| Compound | Space group | System | Theory | Remark | Result |
|---|---|---|---|---|---|
| otherwise H-covered GaN(0001) | - | reaction C2H5* → H* + C2H4(g) (β-hydride elimination; the group's β H atom goes to a surface Ga atom that is two bonds from its site) at two neighbouring top atoms (Ga-C2H5 and Ga-H), H on three top atoms in four, 1.05 nm² cell | rev-vdW-DF2//r²SCAN+rVV10 | not checked against measurements | forward activation energy 0.98 eV; backward barrier from the adsorbed products 0.10 eV; overall reaction barrier, maximum energy rise from any state to a subsequent state, including product desorption 1.55 eV |
| bare Ru(0001) | - | reaction Ru(EtCp)(NC4H4) → Ru(EtCp)* + NC4H4* (Ru(EtCp)(NC4H4) = (ethylcyclopentadienyl)(pyrrolyl)ruthenium), 1.01 nm² cell | optB88-vdW//r²SCAN+rVV10 | r2SCAN+rVV10 missed its lab check on barriers; a higher saddle may lie on the way; crowded by its periodic images | transition-state level, with the zero of energy at the separated reactants -3.15 eV |
| monoclinic HfO2 | P21/c | Ta on Hf's site, in its lowest form at each charge | HSE06 | the supercell may bias an open shell's anisotropy; not checked against measurements | E_f(strained) − E_f(unstrained) for q = -1 at E_F = E_VBM, hydrostatic ΔV/V_0 = -1.5% 38 meV; E_f(strained) − E_f(unstrained) for q = -1 at E_F = E_VBM, hydrostatic ΔV/V_0 = +1.5% -15 meV; change in defect formation energy at -2% biaxial strain in the (001) plane for charge state -1, with the Fermi level at the VBM 69 meV; change in defect formation energy at +2% biaxial strain in the (001) plane for charge state -1, with the Fermi level at the VBM -82 meV; change in defect formation energy at -1% strain under uniaxial stress along [100], charge state -1, Fermi level at the VBM 52 meV; change in defect formation energy at +1% strain under uniaxial stress along [100], charge state -1, Fermi level at the VBM -51 meV |
| C dangling bond (backed by three Si, a C adatom over a second-layer C) near the interface of SiO2 on the polar faces of 4H-SiC | - | 0.4 Å into the amorphous SiO2 from interface 1, the Si face, (0001), of 4H-SiC against SiO2, Fermi level at the VBM of 4H-SiC, against H2 molecules | HISS | one site in one model; not checked against measurements | E^f (q = +1), H-passivated site as reference -0.41 eV; E^f (q = 0), H-passivated site as reference 2.43 eV; E^f (q = -1), H-passivated site as reference 6.22 eV |
| reaction 2 NH* → NH2* + N* on N-terminated ε-TaN(10-11) | - | - | rev-vdW-DF2 | this method missed its lab check; a much lower path may exist | activation energy relative to the separately adsorbed reactants 2.03 eV |
| gas-phase ion-pair formation e⁻ + SiH2(iPr) → SiH2⁻ + iPr⁺ + e⁻ | - | - | B2GP-PLYP-D3(BJ)//ωB97X-D3(BJ) | not checked against measurements | thermochemical threshold at 0 K 8.77 eV |
| a free-standing (0001) film of 8 cation layers cut from α (corundum, R-3c) Al2O3 | - | indexed on a 4.8 × 4.8 × 13.0 Å cell, with 2 HF taken up on each face per 20 Å² cell | r²SCAN+rVV10 | not checked against measurements; the lowest empty level may be a vacuum state; sensitive to the arrangement of H; the k-mesh can miss a band edge | electron affinity (E_vac − E_C), higher-E_vac face 2.00 eV; lower-vacuum-level-side electron affinity 0.51 eV; calculated energy gap (counting any surface states) 5.30 eV |
| atomic H adsorbed on Al-terminated θ-CuAl2(001) precovered with 15.7 Al per nm² | - | surface cell area 1.46 nm² | optB88-vdW//rev-vdW-DF2 | the same calculation in rev-vdW-DF2 missed its lab check on clean surfaces | ΔE_form, H2(g) reference -0.12 eV; change in adsorption energy relative to the clean surface (positive = weaker binding) 0.02 eV |
| Ge_Rh defect 1.2 Å below the Rh(110) surface | - | - | r²SCAN+rVV10 on rescaled rev-vdW-DF2 geometries | the same calculation in rev-vdW-DF2 missed its lab check on pure metals | Ge_Rh defect formation energy with chemical potentials from solid Ge and solid Rh -1.34 eV; segregation energy E_seg with respect to the same type of site at a depth of 5.2 Å (negative if this site is favoured) -0.47 eV |
| beta-Si3N4 | - | Si vacancy defect (VSi), charge -3, spin 1/2, about Cs symmetry, nucleus: Si with 4 N at 1.65 to 1.78 Å, part of the defect, 1.65 Å from the atom with the most spin | HSE06 | the isotropic part lacks core polarization | ²⁹Si principal hyperfine coupling constant (smallest in magnitude) 26.2 MHz; ²⁹Si principal hyperfine coupling constant (intermediate in magnitude) 32.1 MHz; ²⁹Si principal hyperfine coupling constant of largest magnitude 32.4 MHz |
| aqueous oxidation of the Ge-Ge bond of GeH(GeH3)(SiH3)-GeH3 (a cluster model of SiGe) by peracetic acid | - | single-step oxidation in 1 M etchant, 3 extra water molecules treated explicitly | ωB97M-V/SMD//B3LYP-D4 | this method missed its lab check | electronic energy change on forming the reactant complex from the isolated reactants -35.9 kJ/mol; electronic energy of the product complex relative to the isolated reactants -383.4 kJ/mol |
| the aqueous conversion of [Cu(H3SiO4)(OH)(H2O)3] (square pyramidal, doublet, ligand bound by 1 O, protonated at O ×3) to [Cu(H3SiO4)(OH)(H2O)2] (square planar, doublet, ligand bound by 1 O, protonated at O ×3) | - | balanced by liquid water; ligand, in any protonation state: silicate | LC-ωPBE-D3(BJ)/SMD//B3LYP-D4 with no outer waters | not checked against measurements | change in standard Gibbs free energy at 25 °C -2.7 kJ/mol |
| an isolated pair of neutral Zn and Cd atoms | - | lowest electronic state found, relative to the separate atoms | scalar-relativistic PBE0 | not checked against measurements | E_int at R = 1.4 Å 28.86 eV; E_int at R = 1.5 Å 19.14 eV; E_int at R = 1.6 Å 12.80 eV; E_int at R = 1.8 Å 5.865 eV; E_int at R = 2 Å 2.740 eV; E_int at R = 2.2 Å 1.278 eV |
| a-SiO2 with OH:Si = 1:6 (Si36O75H6 cell) | - | reaction Si-O + H2 → Si-H + H-O of one molecule with one Si-O bond, for one representative 1.62 Å Si–O bond, attacked Si coordinated by 4 O, leaving O by 2 Si, Si–O–Si angle 131° | PBE0-D3(BJ) on r²SCAN+rVV10 geometries | barely checked against measurements; the glass is a bond-switching model; probably about 0.2 eV too low, to judge by coupled cluster on molecules | transition-state energy relative to the gas-phase molecule and pristine glass 2.58 eV; activation energy relative to the molecule's lowest-energy state next to the bond 2.18 eV |
| Fe | Im-3m | sheared along [-1-11] on (112), cell otherwise free to relax | PBEsol | - | relative volume change at 19% shear strain 1.5 %; relative volume change at 21% shear strain 1.7 %; relative volume change at 24.5% shear strain 2.1 % |
| loss of one H atom from adsorbed CH3NH to the Ir(111) surface, leaving CH2NH* and H* | - | - | harmonic transition-state theory on optB88-vdW//rev-vdW-DF2 | the same calculation in rev-vdW-DF2 missed its lab check on barriers | log10 k_fwd (s⁻¹) at 200 °C 6.8; log10 k_fwd (s⁻¹) at 300 °C 7.8; log10 k_fwd (s⁻¹) at 400 °C 8.5; common logarithm of the rate constant of the back reaction in s⁻¹ per site, at 300 °C and unit coverages 5.2 |
| the reaction IrCl(CO)3* → Ir(CO)3* + Cl* on Si-terminated IrSi(011) (axes b < a < c) | - | - | optB88-vdW//rev-vdW-DF2 | this method puts whole depositions too far uphill | Δ_rE for separately adsorbed species -0.70 eV |
| single Ru adatom on C-covered Cu(100) (θ_C = 0.25 ML) | - | - | r²SCAN+rVV10 | the added element's arrangement is assumed | adatom–C bond length (shortest) at the lowest-barrier diffusion transition state 1.87 Å; transition-state height above the clean surface's topmost atom, for the lowest-barrier hop 1.35 Å; Bader charge in the transition state (TS) of the easiest hop 0.44 e; absolute Hirshfeld spin moment of the adatom at the saddle point of the easiest hop 0.62 Bohr magnetons |
| 0.5 ML O(3-fold hollow)/Mo(110)-(2×1) | - | surface Mo atom (bonded to H, O and 10 Mo, and to S of the adsorbate; 1.1 Å below the adsorbate-free surface's top heavy atom) beside reacted EtSH (split into C2H5S (on Mo) and H (on Mo)), surface coverage 0.89 nm⁻² | r²SCAN on r²SCAN+rVV10 geometries | other products may be lower | ground-state QTAIM charge of Mo 0.66 e; net Bader charge of the core-ionized molybdenum atom, core-hole charge included 0.19 e |
| gas-phase abstraction Ru(EtCp)2 + H → Ru(cyclo[C(CHCH3)CHCHCHCH])(EtCp) + H2 | - | - | ωB97X-D3(BJ) | - | length of the first reactant's carbon–hydrogen bond undergoing reaction 1.10 Å; MBO of the reacting C–H bond in reactant 1 0.94; q(Ru) (Hirshfeld, reactant 1) 0.30 e; net atomic charge on the first reactant's reaction-site C from Hirshfeld population analysis -0.07 e |
| 3-atom tantalum nucleus on the surface of monolayer MoS2 | - | lowest-lying isomer found, unreacted with the support | PBEsol | the same calculation in r2SCAN+rVV10 missed its lab check; a much lower form may have been missed; rests on an intact structure that is metastable against reacting with the surface | energy required to detach a single atom from the cluster onto the bare surface as an isolated adatom 4.84 eV |
| InAs | F-43m | Sn on As's site at the intrinsic stacking fault on (111), charge -1 | r²SCAN (VASP) | - | net atomic charge of Sn from Bader analysis, site nearest the fault plane -0.2 e; closest tin–indium contact at the position nearest the plane of the fault 2.724 Å; off-center displacement of Sn at the site closest to the fault plane 0.01 Å; Bader charge on Sn in the bulk-like region far from the fault -0.2 e; shortest Sn–In bond length far from the fault 2.722 Å; distance of the Sn atom from its ideal site in the bulk-like region far from the fault 0.00 Å |
| reaction cyclo[CH(SiH)CHCHCHCH]* → cyclo[CH(Si)CHCHCHCH]* + H* on Si-terminated TiSi(210) (axes b < c < a) | - | - | optB88-vdW//rev-vdW-DF2 | not checked against measurements | Δ_rE for separately adsorbed species 0.31 eV |
| reaction C6H6* → cyclo[CCHCHCHCHCH]* + H* on Si-terminated tetragonal WSi2(112) | - | - | harmonic transition-state theory on RPBE//rev-vdW-DF2 | - | common logarithm of the rate constant of the back reaction in s⁻¹ per site, at 300 °C and unit coverages -1.9; log10 of the reactive sticking coefficient at 300 °C -11.3 |